DFT results

Calculations on AlK<sub>2</sub>SiB<sub>6</sub> [R3m] with HSE06 yield a calculated minimum direct energy gap of 1.00 eV. Calculations on Nb<sub>2</sub>Sn<sub>3</sub>Ni<sub>3</sub>Li<sub>4</sub>O<sub>16</sub> [Cm] with r2SCAN+U yield a mass per unit volume of 5.38 g/cm3 and a signed distance to the hull of all other phases (positive above) of 40 meV per atom. Calculations on Zr7C2 [C2/m] with r2SCAN yield a mass per unit volume of 6.24 g/cm3, a signed distance to the hull of all other phases (positive above) of 89 meV per atom, an E<sub>coh</sub> per atom of 6.52 eV atom⁻¹ and a DOS at E<sub>F</sub> of 0.91 per eV per atom. With r2SCAN+rVV10, we obtain for ZnKC<sub>13</sub>NF<sub>4</sub> [P1] (no spin) a formation energy from the elements of -0.7 eV atom⁻¹. Calculations on WRu<sub>2</sub>O<sub>7</sub> [P2<sub>1</sub>/c] with r2SCAN+rVV10 yield a mass per unit volume of 7.44 g/cm3, a signed distance to the hull of all other phases (positive above) of 61 meV per atom, an E<sub>coh</sub> per atom of 5.79 eV atom⁻¹ and a DOS at E<sub>F</sub> of 0.26 per eV per atom. Calculations on cubic Na3SbSe4 [I-43m] with r2SCAN+rVV10 yield a mass per unit volume of 4.11 g/cm3, a signed distance to the hull of all other phases (positive above) of -3 meV per atom and an E<sub>coh</sub> per atom of 3.00 eV atom⁻¹. With r2SCAN+rVV10, we obtain for Pd<sub>2</sub>NpSb [P6<sub>3</sub>/mmc] (remark: the magnetic order is undecided) a maximum local magnetic moment of 3.71 μB, a net magnetization of 0.56 T and a Fermi-level spin polarization magnitude of 35 %. Calculations on Ca2Mg3CdNiS7 [R3m] with r2SCAN yield an average volume per atom of 19 Å3/atom. With r2SCAN+rVV10, we obtain for the (001) surface of NiSe [P4/nmm] an electron work function of 5.1 eV. Calculations on Al<sub>4</sub>PtGe<sub>5</sub> [Pmma] with r2SCAN yield a mass per unit volume of 5.33 g/cm3, a signed distance to the hull of all other phases (positive above) of 19 meV per atom, an E<sub>coh</sub> per atom of 4.23 eV atom⁻¹ and a DOS at E<sub>F</sub> of 0.22 per eV per atom. Calculations on SnZnRhMn [I-4m2] with r2SCAN yield a formation energy from the elements of -0.3 eV atom⁻¹. Calculations on TlNiInI6 [P-1] with r2SCAN+U yield a formation energy from the elements of -0.6 eV atom⁻¹.